First-principles data

ScRhNi2 in P4/mmm, #123 by r2SCAN => magnetic moment 0.28 μB per atom
FeRh3Al2 in P4/mmm, #123, uniaxial [100] strain of +1.5% by PBEsol => magnetic moment 0.68 μB per atom
CoNiMn2 in P4/mmm, #123 by r²SCAN+rVV10 => magnetic moment 2.26 μB per atom
D019 Fe3Ga, uniaxial [0001] strain of -0.8% by PBEsol => magnetic moment 1.56 μB per atom
Co3Zn in P4/mmm, #123 by LDA => magnetic moment 1.05 μB per atom
CoPdNi4 in Cmmm, #65 by r²SCAN+rVV10 => magnetic moment 0.89 μB per atom
MnRu2Ga in R-3m by HSE06 => magnetic moment 0.00 μB per atom
MnCoAl4 in P4/mmm, #123 by PBEsol => magnetic moment 0.23 μB per atom
Rh2Ni3 in Immm, -1.5% biaxial strain in the (100) plane, other dimensions held by r2SCAN (remark: doubtful: two programs disagree under PBEsol) => magnetic moment 0.89 μB per atom
EuAgBi in P6_3mc, #186 by r2SCAN => magnetic moment 2.33 μB per atom
Fe4Al3Ge in P4/mmm, #123 by PBEsol+SOC => magnetic moment 0.20 μB per atom
L12 Fe3Pt in Pm-3m, -2.4% biaxial strain in the (110) plane by LDA (VWN) => magnetic moment 2.07 μB per atom; vs observed: unstrained Fe3Pt (Cu3Au (L1_2) type, ordered, Pm-3m): saturation moment per atom 2.2 μB (extrapolated to 0 K, magnetization)